Relaxed structures from a DFT study of EtSH adsorbed on Si(111), with one F on each top Si atom

They can include metastable forms and reference structures, such as a clean host or a free molecule. Learned potentials proposed many of the starting structures, and made any amorphous part.

A slab (C2F9H15SSi54), relaxed in r2SCAN+rVV10 with the first 27 atoms held:
81
Lattice="11.531 0 0 -5.7655 9.9862 0 0 0 31" pbc="T T F"
H 1.922 1.11 5
H 5.766 1.11 5
H 9.609 1.11 5
H 0 4.438 5
H 3.844 4.438 5
H 7.687 4.438 5
H -1.922 7.767 5
H 1.922 7.767 5
H 5.766 7.767 5
Si 1.922 1.11 6.495
Si 5.766 1.11 6.495
Si 9.609 1.11 6.495
Si 0 4.438 6.495
Si 3.844 4.438 6.495
Si 7.687 4.438 6.495
Si -1.922 7.767 6.495
Si 1.922 7.767 6.495
Si 5.766 7.767 6.495
Si 0 0 7.28
Si 3.844 0 7.28
Si 7.687 0 7.28
Si -1.922 3.329 7.28
Si 1.922 3.329 7.28
Si 5.766 3.329 7.28
Si -3.844 6.657 7.28
Si 0 6.657 7.28
Si 3.844 6.657 7.28
Si 0.001 0.026 9.642
Si -1.897 3.316 9.64
Si 1.898 3.315 9.64
Si 5.766 3.335 9.617
Si 0 6.659 9.626
Si 3.847 6.657 9.62
Si 7.686 6.657 9.623
Si -1.92 9.984 9.625
Si 1.92 9.984 9.625
Si 3.844 2.224 10.384
Si 7.689 2.224 10.384
Si -1.923 5.543 10.398
Si 1.926 5.544 10.389
Si 5.766 5.549 10.413
Si -3.847 8.876 10.399
Si 0.001 8.876 10.418
Si 3.849 8.876 10.394
Si 0.001 2.218 10.549
Si 3.853 2.223 12.724
Si 7.681 2.225 12.725
Si -1.924 5.546 12.745
Si 1.927 5.548 12.732
Si -3.841 8.868 12.748
Si 3.844 8.868 12.739
Si 5.762 5.551 12.771
Si 0.001 8.876 12.777
Si 0.002 2.21 12.997
Si 5.768 1.12 13.506
Si 9.543 1.075 13.55
Si 3.836 4.431 13.505
Si 7.688 4.435 13.502
Si -1.925 7.759 13.517
Si 1.93 7.759 13.512
Si 5.766 7.774 13.516
Si 1.992 1.079 13.553
Si 0.007 4.496 13.558
F 9.232 0.929 15.122
F 2.296 0.956 15.127
F 5.774 1.155 15.11
F 3.804 4.408 15.112
F 7.696 4.416 15.111
F 0.031 4.799 15.137
F -1.94 7.742 15.121
F 1.951 7.742 15.116
F 5.762 7.789 15.121
H -1.938 3.374 16.303
S 0.008 1.966 16.479
H 1.031 2.805 16.696
C -1.339 3.022 17.141
H -0.87 3.891 17.598
H 8.905 1.366 17.673
C 9.336 2.255 18.131
H 8.515 2.889 18.474
H 9.92 1.944 18.997

A slab (C2F9H15SSi54), relaxed in r2SCAN+rVV10 with the first 27 atoms held:
81
Lattice="11.531 0 0 -5.7655 9.9862 0 0 0 31" pbc="T T F"
H 1.922 1.11 5
H 5.766 1.11 5
H 9.609 1.11 5
H 0 4.438 5
H 3.844 4.438 5
H 7.687 4.438 5
H -1.922 7.767 5
H 1.922 7.767 5
H 5.766 7.767 5
Si 1.922 1.11 6.495
Si 5.766 1.11 6.495
Si 9.609 1.11 6.495
Si 0 4.438 6.495
Si 3.844 4.438 6.495
Si 7.687 4.438 6.495
Si -1.922 7.767 6.495
Si 1.922 7.767 6.495
Si 5.766 7.767 6.495
Si 0 0 7.28
Si 3.844 0 7.28
Si 7.687 0 7.28
Si -1.922 3.329 7.28
Si 1.922 3.329 7.28
Si 5.766 3.329 7.28
Si -3.844 6.657 7.28
Si 0 6.657 7.28
Si 3.844 6.657 7.28
Si 0.001 0.002 9.625
Si -1.919 3.329 9.625
Si 1.92 3.329 9.625
Si 5.766 3.358 9.639
Si 3.867 6.643 9.64
Si 7.665 6.643 9.642
Si -0.001 6.659 9.624
Si -1.919 9.983 9.619
Si 1.917 9.983 9.618
Si 0.001 2.219 10.418
Si 3.849 2.218 10.386
Si 7.683 2.217 10.384
Si -1.924 5.551 10.402
Si 1.926 5.552 10.397
Si -3.84 8.873 10.392
Si 0 8.876 10.413
Si 3.84 8.873 10.386
Si 5.766 5.549 10.55
Si 3.846 2.214 12.728
Si 7.688 2.211 12.724
Si 1.921 5.551 12.744
Si -3.835 8.881 12.737
Si 3.836 8.881 12.728
Si 0.001 2.219 12.777
Si -1.915 5.55 12.751
Si -0.004 8.879 12.772
Si 5.773 5.557 12.999
Si 1.934 1.108 13.51
Si 5.768 1.12 13.504
Si 9.6 1.104 13.507
Si 0.005 4.445 13.517
Si -1.928 7.765 13.517
Si 1.926 7.768 13.503
Si 3.797 4.402 13.553
Si 7.745 4.395 13.555
Si 5.764 7.847 13.554
F 1.962 1.1 15.114
F 9.571 1.085 15.11
F 5.769 1.163 15.11
F 3.547 4.222 15.134
F 7.993 4.19 15.13
F 0.016 4.468 15.121
F -1.944 7.762 15.121
F 1.945 7.765 15.112
F 5.744 8.206 15.122
H 3.678 6.399 16.339
S 5.979 5.677 16.498
H 5.652 4.38 16.63
C 4.417 6.37 17.138
H 4.668 7.4 17.395
H 3.626 4.587 18.065
C 3.888 5.611 18.338
H 2.986 6.097 18.717
H 4.625 5.576 19.14

A slab (C2F9H15SSi54), relaxed in r2SCAN+rVV10 with the first 27 atoms held:
81
Lattice="11.531 0 0 -5.7655 9.9862 0 0 0 31" pbc="T T F"
H 1.922 1.11 5
H 5.766 1.11 5
H 9.609 1.11 5
H 0 4.438 5
H 3.844 4.438 5
H 7.687 4.438 5
H -1.922 7.767 5
H 1.922 7.767 5
H 5.766 7.767 5
Si 1.922 1.11 6.495
Si 5.766 1.11 6.495
Si 9.609 1.11 6.495
Si 0 4.438 6.495
Si 3.844 4.438 6.495
Si 7.687 4.438 6.495
Si -1.922 7.767 6.495
Si 1.922 7.767 6.495
Si 5.766 7.767 6.495
Si 0 0 7.28
Si 3.844 0 7.28
Si 7.687 0 7.28
Si -1.922 3.329 7.28
Si 1.922 3.329 7.28
Si 5.766 3.329 7.28
Si -3.844 6.657 7.28
Si 0 6.657 7.28
Si 3.844 6.657 7.28
Si -0.003 0.014 9.632
Si 3.847 0.008 9.629
Si 7.688 0.001 9.628
Si -1.912 3.319 9.632
Si 1.919 3.33 9.645
Si 5.762 3.322 9.628
Si -3.845 6.659 9.6
Si 0.013 6.655 9.632
Si 3.832 6.655 9.631
Si 3.841 2.223 10.442
Si 7.689 2.219 10.415
Si -1.927 5.551 10.362
Si 5.77 5.551 10.369
Si -3.844 8.872 10.372
Si 0.001 8.877 10.413
Si 3.846 8.877 10.41
Si 0.006 2.223 10.473
Si 1.923 5.542 10.469
Si -1.933 5.554 12.691
Si 5.777 5.554 12.701
Si -3.844 8.861 12.706
Si 3.838 2.223 12.813
Si 7.691 2.221 12.771
Si -0.002 8.876 12.769
Si 3.848 8.879 12.764
Si 0.016 2.227 12.861
Si 1.924 5.536 12.855
Si 1.938 1.054 13.543
Si 5.771 1.109 13.534
Si 9.605 1.105 13.547
Si 3.899 4.453 13.543
Si 7.69 4.453 13.489
Si -1.932 7.756 13.49
Si 1.925 7.781 13.536
Si 5.775 7.758 13.492
Si -0.054 4.473 13.556
F 2.011 0.757 15.121
F 5.778 1.104 15.14
F 7.692 4.488 15.093
F 4.188 4.563 15.122
F -0.368 4.68 15.121
F -1.952 7.733 15.094
F 5.792 7.738 15.096
F 1.929 7.835 15.144
F 9.562 1.075 15.15
H 2.25 5.602 16.284
S 1.704 3.247 16.366
H 2.971 2.841 16.551
C 1.901 4.923 17.061
H 0.888 5.223 17.332
H 3.842 4.663 17.973
C 2.828 4.95 18.259
H 2.871 5.961 18.671
H 2.484 4.272 19.04

A slab (C2F9H15SSi54), relaxed in r2SCAN+rVV10 with the first 27 atoms held:
81
Lattice="11.531 0 0 -5.7655 9.9862 0 0 0 31" pbc="T T F"
H 1.922 1.11 5
H 5.766 1.11 5
H 9.609 1.11 5
H 0 4.438 5
H 3.844 4.438 5
H 7.687 4.438 5
H -1.922 7.767 5
H 1.922 7.767 5
H 5.766 7.767 5
Si 1.922 1.11 6.495
Si 5.766 1.11 6.495
Si 9.609 1.11 6.495
Si 0 4.438 6.495
Si 3.844 4.438 6.495
Si 7.687 4.438 6.495
Si -1.922 7.767 6.495
Si 1.922 7.767 6.495
Si 5.766 7.767 6.495
Si 0 0 7.28
Si 3.844 0 7.28
Si 7.687 0 7.28
Si -1.922 3.329 7.28
Si 1.922 3.329 7.28
Si 5.766 3.329 7.28
Si -3.844 6.657 7.28
Si 0 6.657 7.28
Si 3.844 6.657 7.28
Si -0.004 0.011 9.631
Si 3.849 0.006 9.628
Si -1.913 3.318 9.632
Si 1.92 3.33 9.645
Si 5.761 3.321 9.629
Si 0.014 6.654 9.632
Si 3.831 6.652 9.632
Si 7.686 6.657 9.6
Si 1.922 9.985 9.629
Si 3.84 2.22 10.443
Si 7.688 2.218 10.413
Si -1.926 5.55 10.363
Si 5.77 5.551 10.372
Si -3.843 8.871 10.368
Si 0.001 8.874 10.415
Si 3.845 8.874 10.41
Si 0.007 2.22 10.468
Si 1.923 5.54 10.473
Si -1.932 5.554 12.691
Si 5.78 5.556 12.706
Si -3.842 8.863 12.701
Si 3.839 2.222 12.814
Si 7.687 2.221 12.769
Si 0.001 8.872 12.771
Si 3.845 8.871 12.764
Si 0.013 2.222 12.854
Si 1.924 5.529 12.861
Si 1.938 1.054 13.542
Si 5.77 1.105 13.534
Si 9.6 1.099 13.536
Si 3.902 4.452 13.543
Si 7.693 4.452 13.49
Si -1.932 7.757 13.489
Si 1.925 7.772 13.547
Si 5.779 7.763 13.492
Si -0.056 4.466 13.556
F 1.987 0.747 15.121
F 5.777 1.101 15.14
F 9.557 1.069 15.144
F 4.198 4.539 15.121
F 7.702 4.481 15.094
F -0.392 4.631 15.121
F -1.962 7.738 15.093
F 5.805 7.759 15.096
F 1.929 7.825 15.15
H 0.129 1.901 16.288
S 1.892 3.556 16.362
H 2.88 2.665 16.546
C 0.544 2.543 17.063
H -0.222 3.268 17.337
H 1.748 0.997 17.969
C 0.993 1.728 18.259
H 0.143 1.183 18.676
H 1.411 2.367 19.037
